First-principles data

compound & method & remark & activation energy for adatom hopping along the easiest direction [eV] \\
\hline
a single Mg adatom on Ta(100) & PBEsol & the same calculation in r2SCAN+rVV10 missed its lab check on barriers & 0.475 \\
individual Ta adatom on Mo(110) at +3% (tensile) in-plane biaxial strain & PBEsol & not checked against measurements & 0.583 \\
isolated Al adatom on Zn(0001) & PBEsol & the same calculation in r2SCAN+rVV10 missed its lab check on barriers & 0.033 \\
isolated Mg atom on Ru(0001) precovered with 1 ML of fcc-site H & r2SCAN+rVV10 & this method missed its lab check on barriers; a lower route may have been missed & 0.468 \\
isolated Os adatom on Rh(111) & PBEsol & the same calculation in r2SCAN+rVV10 missed its lab check on barriers; functionals disagree on its spin & 0.383 \\
single Co adatom on Cu(111) covered by one pseudomorphic Pd layer & RPBE & not checked against measurements; the adatom is metastable, as it's lower once it enters or rearranges the surface; the adatom is partly embedded, or the surface buckles under it; the added element's arrangement is assumed & 0.122 \\
Na₁ on H-passivated diamond(111) (one H per top C atom) & r2SCAN+rVV10 & this method missed its lab check on barriers; a barrier under about 0.01 eV isn't resolved & 0.001 \\